Computed values

Compound, System, Theory, Remark, Result
hydrogenated amorphous carbon (a-C:H) with 36% H (modelled as C96H54), "reaction C=C + HCl → C(Cl)-CH of one molecule with one C=C bond, at one 1.32 Å bond picked as typical, with the attacked C bonded to 3 C, and the double bond's other C to 3 C at angles of 116° and 126° to the bond", r²SCAN on r²SCAN+rVV10 geometries, the same calculation in r2SCAN+rVV10 missed its lab check on reaction energies; the glass is a bond-switching model, "net reaction energy E_rxn (reference: molecule in vacuum and empty glass matrix, negative values favorable) 1.93 eV"
AlH3(N(CH3)3) adsorbate on Mo(110) predosed with 10.7 O per square nanometre, 1.12 nm² of surface per periodic cell, rev-vdW-DF2, "the layer rearranges into a higher form than its reference, and a lower one may exist; an adsorbed state may be short-lived; it may split as it lands; the layer has a lower arrangement that the search missed", smallest bond length between Al of the adsorbate and Mo of the surface 2.50 angstrom; smallest bond length between H of the adsorbate and Mo of the surface 1.86 angstrom; Al-N bond length of the adsorbed species 1.97 angstrom; longest carbon-nitrogen bond length in the adsorbate 1.50 angstrom; longest aluminum-hydrogen bond length in the adsorbate 1.88 angstrom
heavily doped AlAs (F-43m) with 3.12% substitution of As by Te ([Te] = 6.8×10²⁰ cm⁻³), "neutral dopants in a periodic supercell, undoped r2SCAN lattice parameters, without SOC", r2SCAN meta-GGA, the same calculation in HSE06 missed its lab check, "calculated change in Eg on adding as many electrons to the undoped host in jellium -0.010 eV; m*e,opt of the undoped host at matched carrier density with jellium compensation 0.408 m₀; unscreened free-carrier plasma energy of the undoped crystal with as many electrons and a uniform neutralising background 1.52 eV"
reaction Ti(N(CH3)2)3Cp(g) + 25/8 SiH2I2(g) → TiSi(s) + SiI4(g) + 3 CH3NCH2(g) + 5/2 C2H4(g) + 9/8 SiI2(g) + 17/8 H2(g), -, rev-vdW-DF2, "this method missed its lab check, putting depositions too far uphill", reaction energy (electronic) 5.50 eV; reaction free energy at 200 °C with each gas at 1 bar 1.24 eV; reaction free energy at 300 °C with each gas at 1 bar 0.42 eV; reaction free energy at 400 °C with each gas at 1 bar -0.39 eV
amorphous indium-zinc oxide (1:2 In:Zn), "Zn atom (bonded to 4 O; 2.63 Å from the defect) at interstitial H (charge -1; as a hydroxyl; nearest metals Zn at 2.2 Å, In at 2.5 Å, Zn at 2.5 Å, Zn at 2.6 Å and Zn at 2.7 Å)", r2SCAN meta-GGA, "not checked against measurements; a learned potential made the glass; it may ionize in a larger cell; metals trap two of the electrons, and in HSE06 such forms are almost never as stable as charge +1; includes a lasting rearrangement of the glass; without the cell's charged background, about 0.2 eV higher per unit of positive charge; with the core hole its sign may differ", initial-state Zn 1s core-level binding energy shift relative to the Zn average in the defect-free film 0.09 eV; defect-induced initial-state shift in the Zn 1s binding energy of the same atom 0.09 eV
baddeleyite-type HfO2, "In_Hf–H_i center, charge +1, spin 1/2, about C1 symmetry, nucleus: O with 2 Hf at 2.06 to 2.09 Å and 1 In at 2.07 Å, 2.72 Å from the atom with the most spin", HSE06 hybrid DFT, -, Fermi contact hyperfine coupling a_iso of ¹⁷O -6.73 MHz; anisotropic ¹⁷O hyperfine coupling constant b (A∥ = a + 2b) -5.59 MHz; electric quadrupole interaction constant eQV_zz/h of O-17 -2.88 MHz; nuclear quadrupole coupling asymmetry η 0.67; site spin magnetisation (Voronoi-cell integration) 0.031 electrons; site-projected net spin of s character (PAW sphere) 0.001 electrons
"OH-terminated α-cristobalite SiO2(101), 4.9 single SiOH/nm²", "reaction O-SiH2(NEt2)* + OH → O-SiH(NEt2)(OH)* + H (ligand's substitution by a radical; following O-H* + SiH2(NEt2)2 → O-SiH2(NEt2)* + HNEt2; the grafted Si is bonded to one O of the surface), cell cross-section 1.63 nm² parallel to the surface", ωB97M-V//r²SCAN+rVV10 with a CCSD(T) cluster correction, not checked against measurements; includes a rearrangement after desorption, desorption energy of the volatile product -0.40 eV
"V-doped 4H-SiC (P6₃mc, 1.3×10²¹ cm⁻³, 2.78% of Si sites substituted)", "periodic neutral impurity centers of C1h symmetry, pseudo-cubic site with a first shell of 4 C, pristine r2SCAN lattice vectors, non-SOC calculation", r2SCAN meta-GGA, not checked against measurements, calculated Eg (undoped host) 2.605 eV